Calculated properties

1. monoclinic BaPd₂BiAs (#11): r2SCAN shortest Pd–As bond length 2.57 Å, shortest Pd–Bi bond length 2.74 Å, shortest Ba–As bond length 3.39 Å
2. trigonal Ag₂GaCrO₄ (#164): r²SCAN+U shortest Cr–O bond length 1.99 Å, shortest Ga–O bond length 1.99 Å, shortest Ag–O bond length 2.10 Å
3. orthorhombic La₃CoAg₂ (#65): r2SCAN shortest La–Co bond length 2.58 Å, shortest Ag–Ag bond length 2.96 Å
4. tetragonal ZrNbGa₆ (#123): r2SCAN shortest Ga–Ga bond length 2.71 Å, shortest Nb–Ga bond length 2.71 Å, shortest Zr–Ga bond length 2.71 Å
5. Ta4RhSi (P4/mcc): r2SCAN shortest Rh–Rh bond length 2.55 Å, shortest Si–Si bond length 2.55 Å, shortest Ta–Si bond length 2.67 Å
6. Cr3IrB3 (Cmcm): r2SCAN shortest B–B bond length 1.74 Å, shortest Cr–B bond length 2.15 Å, shortest Ir–B bond length 2.15 Å
7. orthorhombic SrNi₆Cu₆ (#71): r2SCAN shortest Ni–Ni bond length 2.35 Å, shortest Cu–Cu bond length 2.39 Å, shortest Ni–Cu bond length 2.41 Å, shortest Sr–Cu bond length 2.97 Å
8. tetragonal La₂Au₃Ga₄Al (#115): r2SCAN shortest Au–Ga bond length 2.53 Å, shortest Ga–Al bond length 2.64 Å, shortest La–Ga bond length 3.32 Å
9. Cd2GeSe4 (I-4): r²SCAN+rVV10 shortest Ge–Se bond length 2.37 Å, shortest Cd–Se bond length 2.65 Å
10. orthorhombic Mg₃Rh₄Cu (#47): r2SCAN shortest Rh–Cu bond length 2.57 Å, shortest Mg–Rh bond length 2.63 Å
11. Sr2BiF2 (I4/mmm): r2SCAN shortest Sr–F bond length 2.47 Å, shortest Sr–Bi bond length 3.62 Å
12. orthorhombic Zr₂TiNiIr₂Al₃ (#38): r2SCAN shortest Ni–Al bond length 2.43 Å, shortest Ir–Al bond length 2.67 Å, shortest Ti–Ir bond length 2.67 Å, shortest Zr–Ir bond length 2.76 Å
13. trigonal NiIrGa (#156): r2SCAN shortest Ir–Ga bond length 2.48 Å, shortest Ni–Ga bond length 2.48 Å, shortest Ni–Ir bond length 2.51 Å
14. monoclinic Rb₅ICl₄ (#12): r²SCAN+rVV10 shortest Rb–Cl bond length 3.25 Å, shortest Rb–I bond length 3.51 Å
15. cubic Ni₂₁Si₂B₆ (#225): r2SCAN shortest Ni–B bond length 2.05 Å, shortest Ni–Si bond length 2.31 Å, shortest Ni–Ni bond length 2.37 Å
16. tetragonal YNbAl (#129): r2SCAN shortest Nb–Al bond length 2.83 Å, shortest Y–Al bond length 3.01 Å
17. monoclinic Y₄GeTeS₂ (#10): r2SCAN shortest Y–S bond length 2.76 Å, shortest Y–Ge bond length 2.86 Å, shortest Y–Te bond length 3.02 Å
18. CsRb3Mg2Pb2 (Pm): r2SCAN shortest Mg–Pb bond length 2.83 Å, shortest Rb–Pb bond length 3.95 Å, shortest Cs–Rb bond length 3.99 Å, shortest Rb–Rb bond length 4.01 Å
19. orthorhombic Dy₂Rh₃Sn₅ (#36): r2SCAN shortest Rh–Sn bond length 2.61 Å, shortest Dy–Rh bond length 2.83 Å, shortest Dy–Sn bond length 3.13 Å
20. Er3InN (Pm-3m): r2SCAN shortest Er–N bond length 2.37 Å, shortest Er–In bond length 3.35 Å
21. tetragonal Nb₂MoCo (#123): r2SCAN shortest Nb–Co bond length 2.73 Å, shortest Nb–Mo bond length 2.73 Å
22. cubic PdPtCu₂ (#225): r2SCAN shortest Pd–Cu bond length 2.59 Å, shortest Pt–Cu bond length 2.59 Å
23. monoclinic C₁₃H₁₉NO₅ (#4): r²SCAN+rVV10 shortest H–O bond length 0.99 Å, shortest C–H bond length 1.09 Å, shortest C–C bond length 1.21 Å, shortest C–O bond length 1.22 Å, shortest C–N bond length 1.35 Å
24. triclinic C₁₆H₁₄N₄O₄ (#2): r²SCAN+rVV10 shortest H–N bond length 1.01 Å, shortest C–H bond length 1.08 Å, shortest O–N bond length 1.23 Å, shortest C–N bond length 1.31 Å, shortest C–O bond length 1.36 Å, shortest C–C bond length 1.37 Å